Computed values

FeB [Pnma], (001) surface, 4.0 Å film | revPBE | total magnetic moment per atom 0.98 Bohr magnetons per atom
CoCu$_2$(100) surface [I4/mmm, No. 139], 4.9 Å thick film | r2SCAN meta-GGA | total magnetic moment per atom 0.62 Bohr magnetons per atom